DFT results

- Zn5Y (P6/mmm): r2SCAN, harmonic RMS displacement of Zn along one axis at 298 K (r2SCAN) 0.097 Å
- Cu4Cd2Zn (R-3), element: Zn: r2SCAN, harmonic RMS displacement of Zn along one axis at 298 K (r2SCAN) 0.121 Å